Simulation summary

Crystal & Symmetry & System & Functional & Remark & E$_{form}$ [eV] \\
\hline
HgSSe$_2$Zn$_2$ & Pm & neutral Hg-on-S antisite defect (next to 3 Hg and 1 Zn), 24-atom cell, μ$_i$ = μ$_i$(pure element) & HSE06 hybrid DFT & doubtful: it includes the strain energy of another functional's geometry & 2.70 \\
TiVO4 & Pnc2 & neutral O vacancy (next to 1 Ti and 2 V), 24-atom cell, from the pure elements & vdW-DF2 & doubtful: it includes the strain energy of another functional's geometry & 4.65 \\
CoPdSb$_2$ & P$\bar{3}$m1 & neutral Co-on-Sb antisite defect, 36-atom cell, μ$_i$ = μ$_i$(pure element) & r2SCAN meta-GGA & - & 1.38 \\
Al$_2$C$_3$Ti$_4$W & R3m & neutral W-on-Ti antisite defect (site 3 of 4), 40-atom cell, μ$_i$ = μ$_i$(pure element) & r2SCAN meta-GGA & - & 1.00 \\
H2CuFe2As2O10 & P-1 & neutral O vacancy (next to 1 H), 34-atom cell, from the pure elements & r2SCAN+rVV10 & not the ground state; doubtful: it includes the strain energy of another functional's geometry & 3.73 \\
SrSnF6 & P312 & neutral Li interstitial, 24-atom cell, from the pure elements & SevenNet-l3i5 (machine-learned potential) & - & -2.23 \\
Mg$_3$O$_8$Sn$_5$ & Pm & neutral Sn vacancy (site 3 of 5), 32-atom cell, μ$_i$ = μ$_i$(pure element) & r2SCAN-L & doubtful: it includes the strain energy of another functional's geometry & 1.96 \\
FeO$_8$SbSr$_4$ & Cmmm & neutral Sr vacancy (site 2 of 2), 28-atom cell, μ$_i$ = μ$_i$(pure element) & HSE06 hybrid DFT & not the ground state; doubtful: it includes the strain energy of another functional's geometry & 7.63 \\
ordered SnSi$_{2.5}$Ge$_{1.5}$C$_2$ & P1 & neutral Si vacancy (site 2 of 5), 28-atom cell, μ$_i$ = μ$_i$(pure element) & r2SCAN meta-GGA & - & 0.33 \\
La8Ge5Sn & I-4 & neutral La vacancy (3-fold site), 28-atom cell, from the pure elements & r2SCAN meta-GGA & - & 3.71 \\
NiTeO4 & P-1 & neutral O interstitial, 36-atom cell, from the pure elements & HSE06 hybrid DFT & doubtful: it includes the strain energy of another functional's geometry & 3.10 \\
Pb$_3$S$_5$Sn$_2$ & Immm & neutral Pb vacancy (site 2 of 2), 30-atom cell, μ$_i$ = μ$_i$(pure element) & r2SCAN meta-GGA & - & 1.26 \\
Cu$_3$Ga$_4$IrSr$_2$ & P$\bar{4}$m2 & neutral Ir self-interstitial, 30-atom cell, μ$_i$ = μ$_i$(pure element) & HSE06 hybrid DFT & doubtful: it includes the strain energy of another functional's geometry & 0.71 \\
Ag$_2$GaSe$_4$Sn & I$\bar{4}$ & neutral Ag vacancy (site 2 of 2), 40-atom cell, μ$_i$ = μ$_i$(pure element) & TM & doubtful: it includes the strain energy of another functional's geometry & -0.71 \\
ferroelectric RDP (H$_2$O$_4$PRb) & - & neutral Rb vacancy, 32-atom cell, μ$_i$ = μ$_i$(pure element) & MACE-MPA-0 (machine-learned potential) & - & 3.94 \\
AlGa$_3$Zn$_3$ & R$\bar{3}$ & neutral Al vacancy, 28-atom cell, μ$_i$ = μ$_i$(pure element) & DFT (PBEsol) & doubtful & 0.44 \\
InSr$_6$Zn & C2/m & neutral Sr-on-In antisite defect, 32-atom cell, μ$_i$ = μ$_i$(pure element) & BEEF-vdW & doubtful: it includes the strain energy of another functional's geometry & 1.90 \\
ZrIr2Zn & Fm-3m & neutral Ir vacancy, 32-atom cell, from the pure elements & PET-MAD-S 1.6 (machine-learned potential) & - & 0.71 \\
Cd$_3$Pb$_3$S$_4$Se$_2$ & Cm & neutral S-on-Se antisite defect (next to 3 Cd and 1 Pb), 36-atom cell, μ$_i$ = μ$_i$(pure element) & r2SCAN meta-GGA & - & -0.14 \\
N$_4$Ta$_2$Zr & Cmcm & neutral N vacancy (next to 2 Ta and 2 Zr), 42-atom cell, μ$_i$ = μ$_i$(pure element) & HSE06 hybrid DFT & doubtful: it includes the strain energy of another functional's geometry & 2.77 \\
NaAlP2S6 & Fdd2 & neutral S vacancy (site 1 of 3), 40-atom cell, from the pure elements & r2SCAN meta-GGA & - & 1.19 \\
Mg$_5$PdZn$_2$ & Fmmm & neutral Mg vacancy (6-fold site), 32-atom cell, μ$_i$ = μ$_i$(pure element) & DFT-LDA & - & 0.64 \\
Al$_9$CoMo$_2$ & P1 & neutral Al-on-Mo antisite defect (next to 9 Al and 3 Co), 36-atom cell, μ$_i$ = μ$_i$(pure element) & PET-OMat-S (machine-learned potential) & - & -0.11 \\
Al$_3$Sc$_4$Ti & P4/mmm & neutral Sc vacancy, 32-atom cell, μ$_i$ = μ$_i$(pure element) & PET-OMat-S (machine-learned potential) & - & 1.99 \\
Sc$_3$Si$_5$ & P31m & neutral H interstitial defect, supercell of 24 atoms, under scandium-rich conditions & DFT (PBEsol) & - & 0.09 \\
C$_2$Hf$_3$N$_3$Ti$_2$ & Imm2 & neutral Hf vacancy (site 3 of 3), 50-atom cell, μ$_i$ = μ$_i$(pure element) & HSE06 hybrid DFT & doubtful: it includes the strain energy of another functional's geometry & 4.15 \\
ordered Ge$_{0.125}$Si$_{0.875}$ & P2/c & neutral Si vacancy (site 4 of 4), supercell of 32 atoms, under silicon-rich conditions & PET-MAD-S 1.6 (machine-learned potential) & - & 3.98 \\
Mo$_3$NbSSe$_7$ & P3m1 & neutral Cu interstitial defect, 36-atom cell, μ$_i$ = μ$_i$(pure element) & r2SCAN meta-GGA & doubtful: it includes the strain energy of another functional's geometry & 0.42 \\
Cu$_2$STe$_2$Zr & P$\bar{1}$ & neutral Zr-on-Cu antisite defect (next to 1 Cu, 2 S, 2 Te and 2 Zr), 24-atom cell, μ$_i$ = μ$_i$(pure element) & MACE-MPA-0 (machine-learned potential) & - & -0.48 \\
TiGe3O8 & P2/m & neutral O interstitial, 48-atom cell, from the pure elements & MS-PBEl & doubtful: it includes the strain energy of another functional's geometry & 3.02 \\
C$_7$Si$_5$ & Pm & neutral C vacancy (site 5 of 7), supercell of 24 atoms, under silicon-rich conditions & HSE06 hybrid DFT & doubtful: it includes the strain energy of another functional's geometry & 2.45 \\
B$_2$NP & R3m & neutral B vacancy (site 4 of 4), 32-atom cell, μ$_i$ = μ$_i$(pure element) & PET-OMat-S (machine-learned potential) & - & 2.82 \\